Calculated properties

We ran RPBE//r2SCAN+rVV10 on the reaction Si2H6(g) + H* → Si2H5* + H2(g) (exchange with a surface group; the molecule's Si atom gives one of its own H atoms to the leaving group, and takes the surface's) at a surface Si atom on hydrogen-terminated Si(111) surface (periodic cell with a 1.15 nm² cross section) (remark: not checked against measurements) and found that its adsorption energy before reaction (negative if bound) is 0.12 eV, its reaction energy (from the separated reactants to the separated products) is 0.12 eV, its reaction energy (from the separated reactants to the adsorbed products, before desorption) is 0.13 eV and its desorption energy of the gaseous product is 0.00 eV.
When the reaction O-Hf(MeCp)2(OMe)* + H2O → O-Hf(MeCp)2(OH)* + MeOH (co-reactant's ligand exchange; following O-H* + Hf(MeCp)2Me(OMe) → O-Hf(MeCp)2(OMe)* + CH4; the grafted Hf is bonded to one O of the surface) on α-cristobalite SiO2(101) surface with a single-silanol density of 4.9 nm⁻² (1.63 nm² slab cell) is calculated with r2SCAN+rVV10 (remark: not checked against measurements), the adsorption energy before reaction (negative if bound) is -0.76 eV, the reaction energy (from the separated reactants to the separated products) is 0.05 eV, the reaction energy (from the separated reactants to the separated products, at the best site found) is -0.07 eV, the reaction energy (from the separated reactants to the adsorbed products, before desorption) is -0.13 eV and the desorption energy of the gaseous product is 0.19 eV.